First-principles data

clean tetragonal SrTiO3(001) with TiO2 as the outermost layer, etch step *TiF2 + HF(g) → *TiF2-F + H (on 1 O) (HF splitting its H-F bond; once the site has reacted with 2 HF), 1.21 nm² cell
functional: r2SCAN+rVV10
remark: not checked against measurements; a barrierless path may exist; a lower path may exist; other bonds change too; the product isn't quite the equation's; the reference surface relaxed to a lower form
reverse barrier: 1.53 eV

otherwise clean Si(001) surface in its 2×1 reconstruction under −1.5% in-plane strain, reaction SiH2* → SiH* + H* (decomposition of an adsorbed fragment; the group's H moves to a surface Si atom that is bonded to its site) bridging neighbouring atoms of two dimers in one row (Si and Si), 2.29 nm² cell
functional: RPBE//r2SCAN+rVV10
remark: r2SCAN+rVV10 missed its lab check on barriers; a spin crossing wasn't calculated; a state with two lone dangling bonds may have a lower, spin-polarized form; its electronic state is in doubt
reverse barrier: 0.71 eV

α-cristobalite SiO2(101) with 4.9 single silanols per nm², etch step (*O)3Si(CF3) + HF(g) + H2O(g) → (*O)2SiF(CF3) + *OH + H2O(g) (HF breaking the Si-O back bond, with H2O as the proton's relay), 1.63 nm² cell
functional: r2SCAN+rVV10
remark: this method missed its lab check on barriers; a lower path may exist; the product is barely a minimum; the saddle may be that of another motion
transition-state energy relative to the adsorbed products: 0.02 eV

C dangling bond (backed by three Si, a C adatom over a second-layer C) near the interface of nitrided SiO2 on the polar faces of 4H-SiC, 0.5 Å into the amorphous SiO2 from interface 1, the Si face, (0001), of 4H-SiC against nitrided SiO2, total charge +1, reaction: C-H + H on an anion → bare C + H2
functional: HISS
remark: one path at one site in one model; the bonds that change differ from those named; an end point may not be fully relaxed; more than one step, with one saddle converged; the same calculation in HSE06 missed its lab check
reverse barrier: 1.05 eV

AlN(0001) with OH and H2O coadsorbed on first-layer Al at fractional coverages of 0.75 and 0.25, respectively, etch step *Al + *OH + HBr(g) → *Al-Br + H2O(g) (HBr turning OH into H2O), 1.00 nm² cell
functional: r2SCAN+rVV10
remark: not checked against measurements; a higher saddle may lie on the way; other bonds change too; the polar slab has an unscreened field; the saddle covers only a later part of the step; the saddle covers only part of the step; the saddle may be that of another motion; the surface is metastable, as it has a lower form
transition-state energy relative to the adsorbed products: 0.07 eV

Mo(110) with 3.6 F/nm² on the terrace, etch step *MoOF2 + *F → MoOF3(g) (the Mo is an adatom, and takes F from the terrace), 1.12 nm² cell
functional: r2SCAN+rVV10
remark: not checked against measurements; a structure isn't fully relaxed
ETS − E_products(ads): 0.11 eV

Si dangling bond back-bonded to two O atoms and one Si atom near the SiO2/Si0.75Ge0.25(110) interface (Si0.75Ge0.25 strained to Si), 1.4 Å into the amorphous SiO2 from interface 1, total charge 0, reaction: Si• + NH3 → Si-NH2 + H
functional: RPBE
remark: one path at one site in one model; the released atom ends up bonded, not free; an end point may not be fully relaxed; more than one step, with one saddle converged; the path dips below its end; not checked against measurements
reverse barrier: 0.60 eV

β-Si3N4(0001) with 6.0 NH2 and 6.0 NH per nm², etch step (*N)2Si(OH)2 + H2O(g) → (*N)Si(OH)3 + *NH (H2O breaking the Si-N back bond; once the site has reacted with 1 H2O; the site also has a dative bond to *NH2), 1.50 nm² cell
functional: RPBE//r2SCAN+rVV10
remark: r2SCAN+rVV10 missed its lab check on barriers; a higher saddle may lie on the way; a lower path may exist; other bonds change too
reverse barrier: 2.46 eV

Si dangling bond (two Si and one O back bonds) near the interface of HfO2 on Si(001) with a SiO2 interlayer, 0.5 Å into the Si from interface 4, the lower (001) face of Si against SiO2, total charge 0, reaction: Si-H + H2O → Si-OH + H2
functional: r2SCAN+rVV10
remark: one path at one site in one model; more than one step, with one saddle converged; the products have a lower arrangement; not checked against measurements
reverse barrier: 1.40 eV

interfacial Si dangling bond (O₂Si back-bonds) at the Si(110)/SiO2 interface, 1.4 Å into the amorphous SiO2 from interface 1, total charge 0, reaction: Si-H + H2O → Si-OH + H2
functional: HSE06
remark: one path at one site in one model; the products have a lower arrangement; not checked against measurements
reverse barrier: 1.77 eV
energy of reaction (final minus initial state): -0.03 eV

regular O atom near the interface of amorphous Al2O3 on cubic bixbyite (Ia3̄) In2O3(001), 5.1 Å into the amorphous Al2O3 from interface 2, total charge +1, reaction: O-H → H on another O, sought towards the channel's middle
functional: r2SCAN
remark: one path at one site in one model; not checked against measurements
reverse barrier: 0.37 eV

a-Si2N2O (1.7 NH2 nm⁻², 3.4 OH nm⁻², 3.4 NH nm⁻²), etch step (*NH)2(*O)Si(OH) + HCl(g) → (*NH)(*O)SiCl(OH) + *NH2 (HCl breaking the Si-N back bond), at the Si that starts bonded to O at 1.62, O at 1.66, N at 1.70 and N at 1.73 Å, whose 1.73 Å bond breaks, 1.18 nm² cell
functional: RPBE//r2SCAN+rVV10
remark: r2SCAN+rVV10 missed its lab check on barriers; a higher saddle may lie on the way; its edge-sharing tetrahedra may be unusually reactive; one patch of a glass that a learned potential made; one site of one small amorphous model; the saddle covers only a later part of the step; the saddle covers only part of the step; the surface is metastable, as it has a lower form
reverse barrier: 0.40 eV

an O vacancy near the interface of amorphous HfO2 on amorphous In3GaZn2O8, 1.4 Å into the amorphous HfO2 from interface 2, total charge 0, reaction: the O vacancy + H2 → 2 H on its cations
functional: RPBE
remark: one path at one site in one model; the H2 is bound to the site; not checked against measurements
reverse barrier: 1.10 eV

hydroxylated rutile SnO2(110) with 4.7 terminal OH and 4.7 μ-OH per nm², reaction O-H* + Sn(NMe2)4 → O-Sn(NMe2)3* + HNMe2 (first ligand exchange), 1.29 nm² cell
functional: rev-vdW-DF2//r2SCAN+rVV10
remark: r2SCAN+rVV10 missed its lab check on barriers; a barrierless path may exist; other bonds change too; sensitive to the slab's thickness
barrier for the back reaction of the adsorbed products: 0.74 eV
maximum uphill energy along the full pathway through desorption, from any state to any later one: 0.70 eV

N3≡Ga• dangling bond near the Al2O3/Al0.25Ga0.75N(0001) interface, 0.9 Å into the Al0.25Ga0.75N from interface 1, the Ga face, (0001), of Al0.25Ga0.75N against Al2O3, total charge 0, reaction: Ga• + H2 → Ga-H + H
functional: HSE06
remark: one path at one site in one model; the end was held apart, and is no minimum; not checked against measurements
reverse barrier: 0.08 eV
energy of reaction (final minus initial state): 0.59 eV

hydroxylated α-Al2O3(0001), with 15.3 bridging OH per nm², reaction O-H* + Si2Cl6 → O-Si(SiCl3)Cl2* + HCl (first ligand exchange; SiCl3 = trichlorosilyl), 1.37 nm² cell
functional: r2SCAN+rVV10
remark: this method missed its lab check on barriers; other bonds change too
barrier for the back reaction of the adsorbed products: 1.44 eV

regular Al-O bond near the interface of amorphous Al2O3 on β-Ga2O3(-201), 1.7 Å into the amorphous Al2O3 from interface 1, total charge 0, reaction: among the atoms of Al-O + H2, a step that breaks Al-O and forms Al-H
functional: r2SCAN
remark: one path at one site in one model; a more direct path may be much lower; an end point may not be fully relaxed; not checked against measurements
reverse barrier: 0.39 eV

unsaturated bond on a Ga atom bonded to three N atoms, close to the interface of SiO2 on the polar faces of GaN, 0.7 Å into the GaN from interface 1, the Ga face, (0001), of GaN against SiO2, total charge 0, reaction: Ga-H + H′2 → Ga-H′ + HH′
functional: RPBE
remark: one path at one site in one model; an end point may not be fully relaxed; more than one step, with one saddle converged; the path dips below its end; not checked against measurements
reverse barrier: 1.16 eV

Ge DB backed by three Ge atoms near the Ge(001)/GeO2 interface, 1.5 Å into the Ge from interface 2, total charge 0, reaction: Ge• + H2 → Ge-H + H
functional: HSE06
remark: one path at one site in one model; the released atom ends up bonded, not free; not checked against measurements
reverse barrier: 0.12 eV

near-interface N dangling bond with three Ga back bonds for Si3N4 on polar-oriented GaN, 0.9 Å into the GaN from interface 2, the N face, (000-1), of GaN against Si3N4, total charge 0, reaction: N• + H2 → N-H + H
functional: r2SCAN
remark: one path at one site in one model; the released atom ends up bonded, not free; not checked against measurements
reverse barrier: 1.08 eV

Ge(111):F, reaction H2(g) + F* → H* + HF(g) (exchange with a surface group; the two bonds swap partners) at a surface Ge atom, 1.25 nm² cell
functional: HSE06-D3(BJ)//r2SCAN+rVV10 with a CCSD(T) cluster correction
remark: not checked against measurements; a state may be no true minimum
barrier for the back reaction of the adsorbed products: 2.08 eV

Si dangling orbital (•Si≡Ge2O) in the near-interface region of HfO2/SiO2 on (001)-oriented Si0.75Ge0.25 strained to the Si lattice, 0.4 Å into the Si0.75Ge0.25 from interface 4, the lower (001) face of Si0.75Ge0.25 against SiO2, total charge 0, reaction: Si-H + H′2 → Si-H′ + HH′
functional: r2SCAN
remark: one path at one site in one model; the same calculation in HSE06 missed its lab check
reverse barrier: 2.34 eV

Ta(110) with 4.9 Cl/nm² on the terrace, etch step *TaCl3 + *Cl → TaCl4(g) (the Ta is an adatom, and takes Cl from the terrace), 1.23 nm² cell
functional: rev-vdW-DF2//r2SCAN+rVV10
remark: not checked against measurements; a higher saddle may lie on the way; the product is barely a minimum
ETS − E_products(ads): 0.01 eV

RuAl(110) with 4.0 fluorine atoms per square nanometre on the terrace, etch step *AlF + *F → AlF2(g) (the Al is an adatom, and takes F from the terrace), 1.00 nm² cell
functional: r2SCAN+rVV10
remark: not checked against measurements; a higher saddle may lie on the way; its electronic state is in doubt; r2SCAN+rVV10's magnetism here may be an artefact
ETS − E_products(ads): 0.58 eV